α-cristobalite SiO2(101) with 4.9 single silanols per nm², reaction O-TaCl2(OH)2* + H2O → O-TaCl(OH)3* + HCl (co-reactant's ligand exchange; following O-H* + TaCl5 → O-TaCl4* + HCl and then O-TaCl4* + H2O → O-TaCl3(OH)* + HCl and then O-TaCl3(OH)* + H2O → O-TaCl2(OH)2* + HCl; the grafted Ta is bonded to one O and one OH of the surface), 1.63 nm² cell by transition-state theory on HSE06-D3(BJ)//r²SCAN+rVV10 (remark: r2SCAN+rVV10 missed its lab check on barriers; the products lie above the transition state; the saddle may be that of another motion) -> log10 of the rate constant of crossing the barrier in s⁻¹ (from the adsorbed state, 300 °C) 6.8, log10 of the rate constant of crossing the barrier in s⁻¹ (from the adsorbed state, 400 °C) 7.7